First-principles data

La2Sc2Ge2C in I4/mmm by r2SCAN -> absorption cross section per unit volume of a small sphere in water from 400 to 700 nm 16 μm²/μm³, absorption cross section per unit volume of a small sphere in water from 700 to 1350 nm 4.6 μm²/μm³
scandium copper silicide ScCuSi in P-62m by r2SCAN -> absorption cross section per unit volume of a small sphere in water from 400 to 700 nm 13 μm²/μm³, absorption cross section per unit volume of a small sphere in water from 700 to 1350 nm 4.4 μm²/μm³
scandium niobium carbide ScNbC in Pmmn by r2SCAN -> absorption cross section per unit volume of a small sphere in water from 400 to 700 nm 19 μm²/μm³, absorption cross section per unit volume of a small sphere in water from 700 to 1350 nm 5.8 μm²/μm³
zirconium gallium phosphide Zr6GaP2 in P-62m by r2SCAN -> absorption cross section per unit volume of a small sphere in water from 400 to 700 nm 15 μm²/μm³, absorption cross section per unit volume of a small sphere in water from 700 to 1350 nm 3.2 μm²/μm³
strontium manganese germanide SrMn3Ge2 in P63/mmc by r2SCAN -> absorption cross section per unit volume of a small sphere in water from 400 to 700 nm 16 μm²/μm³, absorption cross section per unit volume of a small sphere in water from 700 to 1350 nm 8.0 μm²/μm³
iron nickel copper nitride Fe2NiCuN in P4/mmm by r2SCAN -> absorption cross section per unit volume of a small sphere in water from 400 to 700 nm 15 μm²/μm³, absorption cross section per unit volume of a small sphere in water from 700 to 1350 nm 7.7 μm²/μm³
V5Ru6Pt intermetallic in Immm by r2SCAN -> absorption cross section per unit volume of a small sphere in water from 400 to 700 nm 6.0 μm²/μm³, absorption cross section per unit volume of a small sphere in water from 700 to 1350 nm 2.4 μm²/μm³
V5CP2 in Pbam by r2SCAN -> absorption cross section per unit volume of a small sphere in water from 400 to 700 nm 13 μm²/μm³, absorption cross section per unit volume of a small sphere in water from 700 to 1350 nm 3.9 μm²/μm³
scandium gallium telluride Sc2GaTe in Cmcm by r2SCAN -> absorption cross section per unit volume of a small sphere in water from 400 to 700 nm 17 μm²/μm³, absorption cross section per unit volume of a small sphere in water from 700 to 1350 nm 7.8 μm²/μm³
zirconium carbide Zr4C3 in C2/m by r2SCAN -> absorption cross section per unit volume of a small sphere in water from 400 to 700 nm 14 μm²/μm³, absorption cross section per unit volume of a small sphere in water from 700 to 1350 nm 6.8 μm²/μm³
Pd2Cu4Au3 in C2/m by r2SCAN -> absorption cross section per unit volume of a small sphere in water from 400 to 700 nm 23 μm²/μm³, absorption cross section per unit volume of a small sphere in water from 700 to 1350 nm 5.2 μm²/μm³
BiScTaO6 in P42nm by r2SCAN -> absorption cross section per unit volume of a small sphere in water from 400 to 700 nm 9.5 μm²/μm³, absorption cross section per unit volume of a small sphere in water from 700 to 1350 nm 6.7 μm²/μm³